Computed values

Within rev-vdW-DF2//r2SCAN+rVV10, (1-ethyl-1,4-cyclohexadiene)(ethylbenzene)ruthenium adsorbed on a full inhibitor layer of acetylacetone (enol) (bound by Hacac → C5H7O2* + ½ H2; 2.7 per nm²) on bare (111) face of copper (1.48 nm² of surface per supercell) (remark: not checked against measurements) is found to have a molecular E_ads, negative for exothermic adsorption of -0.65 eV.
H2 adsorbed on TiN(111), with a full layer of O in the places of the next N, and H on one O in three, carrying the product of O-H* + MoOF4 → O-MoOF3* + HF (0.93 nm² cell) was studied in RPBE//r2SCAN+rVV10 (remark: not checked against measurements), where its molecular E_ads, negative for exothermic adsorption equals -0.02 eV.
(1-ethyl-1,4-cyclohexadiene)(ethylbenzene)ruthenium adsorbed on SiO2 (amorphous, dried, strained exposed Si, 1.4 free OH/nm²) (1.45 nm² of surface per supercell) was studied in ωB97M-V//r2SCAN+rVV10 (remark: not checked against measurements; a lower, reacted state exists; one patch of a glass that a learned potential made; the slab has a lower form), where its molecular E_ads, negative for exothermic adsorption equals -1.12 eV.
MoOCl4 adsorbed on a full inhibitor layer of aniline (bound by aniline → C6H6N* + ½ H2; 2.7 per nm²), less one molecule per cell, on bare (110) face of tungsten (1.48 nm² of surface per supercell) was studied in r2SCAN+rVV10 (remark: not checked against measurements), where its molecular E_ads, negative for exothermic adsorption equals -6.29 eV.
Within RPBE//r2SCAN+rVV10, tetrakis(ethylmethylamido)hafnium adsorbed on Ru(0001)-(1×1)-H with H in fcc sites (1.01 nm² of surface per supercell) (remark: not checked against measurements; crowded by its periodic images) is found to have a molecular E_ads, negative for exothermic adsorption of 0.90 eV.
H2 adsorbed on amorphous Si3N4 with 4.3 NH2 and 4.3 NH per nm², carrying the product of N-H* + CoCp2 → N-Co(C5H5)* + CpH (1.16 nm² of surface per supercell) was studied in rev-vdW-DF2//r2SCAN+rVV10 (remark: not checked against measurements; a bond of the adsorbed molecule is much longer than in the gas; includes a rearrangement of the surface; one patch of a glass that a learned potential made; the precursor's own reaction is doubtful; the reference surface relaxed to a lower form; the slab has a lower form), where its molecular E_ads, negative for exothermic adsorption equals -0.28 eV.
Within rev-vdW-DF2//r2SCAN+rVV10, (cyclopentadienyl)tris(dimethylamido)hafnium adsorbed on a full inhibitor layer of 1-hexyne (bound by BuCCH + OH* → C6H9* + H2O; 5.0 per nm²) on a-HfO2 with a surface OH coverage of 6.7 per nm² (1.19 nm² of surface per supercell) (remark: not checked against measurements; one patch of a glass that a learned potential made) is found to have a molecular E_ads, negative for exothermic adsorption of -0.75 eV.
Within r2SCAN+rVV10, H2O adsorbed on a full inhibitor layer of bis(dimethylamino)dimethylsilane (bound by SiMe2(NMe2)2 → SiC4H12N* + C2H6N*; 1.3 per nm²) on clean (001) surface of C54-type TiSi2 (1.57 nm² of surface per supercell) (remark: this method missed its lab check on layers' densities and losses; the slab has a lower form) is found to have a molecular E_ads, negative for exothermic adsorption of -0.79 eV.
Triisobutylaluminium adsorbed on a full inhibitor layer of aniline (bound by aniline → C6H6N* + ½ H2; 2.6 per nm²) on bare (110) face of molybdenum (1.54 nm² of surface per supercell) was studied in r2SCAN+rVV10 (remark: not checked against measurements), where its molecular E_ads, negative for exothermic adsorption equals -1.15 eV.
Bis(acetylacetonato)dioxomolybdenum adsorbed on a-Al2O3 with a surface OH coverage of 7.2 per nm² (2.22 nm² of surface per supercell) was studied in rev-vdW-DF2//r2SCAN+rVV10 (remark: not checked against measurements; includes a surface proton's move; one patch of a glass that a learned potential made; the slab has a lower form), where its molecular E_ads, negative for exothermic adsorption equals -1.88 eV.
MoCl5 adsorbed on a full inhibitor layer of acetic acid (bound by AcOH + OH* → C2H3O2* + H2O; 3.4 per nm²) on amorphous WO3 with 4.1 OH per nm² (a model of tungsten's native oxide) (1.46 nm² cell) was studied in rev-vdW-DF2//r2SCAN+rVV10 (remark: not checked against measurements; one patch of a glass that a learned potential made), where its molecular E_ads, negative for exothermic adsorption equals -0.97 eV.
Within HSE06-D3(BJ)//r2SCAN+rVV10, MoO2Cl2 adsorbed on a full inhibitor layer of 3-hexyne (bound by hexyne + H* → C6H11*; 2.8 per nm²), less one molecule per cell, on (0001) surface of wurtzite CoO bearing 5.7 bridging OH groups per square nanometre, representing cobalt native oxide (1.40 nm² of surface per supercell) (remark: not checked against measurements; includes a rearrangement of the surface) is found to have a molecular E_ads, negative for exothermic adsorption of -2.06 eV.
Within rev-vdW-DF2//r2SCAN+rVV10, dicarbonyl(cyclopentadienyl)cobalt adsorbed on bare (0001) face of cobalt (0.84 nm² of surface per supercell) (remark: this method missed its lab check on desorption) is found to have a molecular E_ads, negative for exothermic adsorption of -2.54 eV.